* MgPdTe (F-43m): r²SCAN density 6.67 g/cm3, formation energy ΔE_cp relative to the most competing phases 38 meV/atom, cohesive energy (E_coh) 3.44 eV atom⁻¹, electronic DOS g(E_F) 0.03 per eV per atom
* ZrPtSi (Pnma): r²SCAN density 10.64 g/cm3, formation energy ΔE_cp relative to the most competing phases -119 meV/atom, cohesive energy (E_coh) 6.58 eV atom⁻¹, electronic DOS g(E_F) 0.09 per eV per atom
* MgGd3O (Pm-3m): r²SCAN density 7.29 g/cm3, formation energy ΔE_cp relative to the most competing phases 24 meV/atom, cohesive energy (E_coh) 4.58 eV atom⁻¹, electronic DOS g(E_F) 0.65 per eV per atom
* D-type Er2Si2O7: r²SCAN+rVV10 density 6.08 g/cm3, formation energy ΔE_cp relative to the most competing phases -24 meV/atom [expt.: density = 5.93 g/cm³ (type D (monoclinic), powder, X-ray density)]
* CrVO4-type GaPO4 (Cmcm): r²SCAN+U density 4.43 g/cm3, formation energy ΔE_cp relative to the most competing phases 29 meV/atom [expt.: GaPO4 (trigonal (quartz form), P3121): density = 3.54 g/cm³ (X-ray density)]
* NiV2O6 (C2/m): r²SCAN+U density 4.29 g/cm3, formation energy ΔE_cp relative to the most competing phases 11 meV/atom
* Zr3Hf4N8 (C2/m): r²SCAN density 9.83 g/cm3, formation energy ΔE_cp relative to the most competing phases 32 meV/atom, cohesive energy (E_coh) 7.28 eV atom⁻¹, electronic DOS g(E_F) 0.21 per eV per atom
* CdI2-type YbI2: r²SCAN density 5.66 g/cm3, formation energy ΔE_cp relative to the most competing phases -124 meV/atom, cohesive energy (E_coh) 3.27 eV atom⁻¹ [expt.: density = 5.8 g/cm³ (hexagonal)]
* NpCdO4 (C2/m): r²SCAN density 9.08 g/cm3, formation energy ΔE_cp relative to the most competing phases 82 meV/atom, cohesive energy (E_coh) 5.19 eV atom⁻¹
* SnCdAg2Se3S (Cm): r²SCAN+rVV10 density 5.58 g/cm3, formation energy ΔE_cp relative to the most competing phases 18 meV/atom, cohesive energy (E_coh) 3.18 eV atom⁻¹
* Ti2CO (I41/amd): r²SCAN density 5.13 g/cm3, formation energy ΔE_cp relative to the most competing phases 26 meV/atom, electronic DOS g(E_F) 0.38 per eV per atom
* PdRb2Cl3F (Amm2): optB86b-vdW density 3.46 g/cm3, formation energy ΔE_cp relative to the most competing phases 4 meV/atom
* TaAlSrO5 (C2/c): r²SCAN density 5.87 g/cm3, formation energy ΔE_cp relative to the most competing phases 9 meV/atom, cohesive energy (E_coh) 6.76 eV atom⁻¹
* Nb4Na3O12 (P1): r²SCAN density 4.37 g/cm3, formation energy ΔE_cp relative to the most competing phases 81 meV/atom
* NaGaS2 (I-42d): r²SCAN density 2.86 g/cm3, formation energy ΔE_cp relative to the most competing phases -32 meV/atom, cohesive energy (E_coh) 3.59 eV atom⁻¹
* ZrVSi (P4/nmm): r²SCAN density 5.77 g/cm3, formation energy ΔE_cp relative to the most competing phases -68 meV/atom, cohesive energy (E_coh) 5.81 eV atom⁻¹, electronic DOS g(E_F) 0.43 per eV per atom